| crystal | space group | case | theory | remark | result |
|---|---|---|---|---|---|
| PtCoSr2O6 | #87 | - | HSE06 hybrid DFT | - | maximum spin magnetic moment on a single atom 2.316 Bohr magnetons |
| SnPdU | #194 | neutral vacancy on the U sublattice, 36-atom cell | r2SCAN meta-GGA | - | near-Fermi-level density of states (DOS, window half-width ≈ 0.4 eV) 0.765 states/eV per atom; spin polarization near the Fermi level 56.79 %; net spin magnetic moment per cell 32.19 Bohr magnetons; maximum spin magnetic moment on a single atom 2.567 Bohr magnetons |
| MgCd3S3Se | Cm | (010) surface, 4.1 Å film | r2SCAN+rVV10 | doubtful: it includes the strain energy of another functional's geometry | E_surf 0.5 J/m^2 |
| In13ReSe14 | R3 | - | HSE06 hybrid DFT | - | calculated widest band gap in the vicinity of the Fermi level 1.142 eV; calculated HOMO-LUMO gap 1.142 eV |
| BiSO (100) | #139 | 7.8 Å film | HSEsol+SOC | doubtful: it includes the strain energy of another functional's geometry | E_surf 0.4 J/m^2 |
| Zn3Cu2Sc2 | #12 | - | HSE03 | - | near-Fermi-level density of states (DOS, window half-width ≈ 0.4 eV) 0.483 states/eV per atom |
| GaNi4Sc4Si3 | #10 | - | DFT (PBEsol) | - | near-Fermi-level density of states (DOS, window half-width ≈ 0.4 eV) 0.715 states/eV per atom; GH 81.55 GPa; Young's modulus E in the Hill approximation 206.0 GPa; highest Γ-point phonon frequency of the simulation cell 425.8 1/cm; mixing enthalpy with respect to Imma ScNiGa and Imma ScNiSi 3.828 meV atom⁻¹; Hill-averaged Poisson ratio 0.263 |
| Al3Cu2La | #191 | - | SOGGA | - | near-Fermi-level density of states (DOS, window half-width ≈ 0.4 eV) 0.322 states/eV per atom |
| Co2FeGe2 | #51 | Zn atom occupying a Co lattice site (11-fold site), 1 in 12 | MACE-MPA-0 (machine-learned potential) | - | energy of substitution 0.8 eV |
| AgPtLa2Mg4 (010) | #38 | 4.4 Å film | HISS | doubtful: it includes the strain energy of another functional's geometry | E_surf 0.9 J/m^2 |
| NiPt2Fe | #123 | Ru atom occupying a Pt lattice site, 1 in 16 | vdW-DF2 | - | near-Fermi-level density of states (DOS, window half-width ≈ 0.4 eV) 1.092 states/eV per atom; spin polarization near the Fermi level -33.76 %; maximum spin magnetic moment on a single atom 2.941 Bohr magnetons |
| CuMgAs (11-20) | #156 | 4.1 Å film | HSE03 | - | calculated minimum direct energy gap 1.289 eV |